Formula; System; Functional; Remark; Transition level above valence band of bixbyite In2O3 (+1/-1) [eV]
interstitial H defect in the near-interface region of an amorphous Al2O3/bixbyite In2O3(001) stack; 2.6 Å into the bixbyite In2O3 from interface 2, bonded to 1 O at charge +1, bonded to 1 Al + 1 In at charge -1; HISS; "one site in one model; one charge is only metastable; not converged with the cell's size; its depth differs with its charge; the same calculation in HSE06 missed its lab check"; 4.00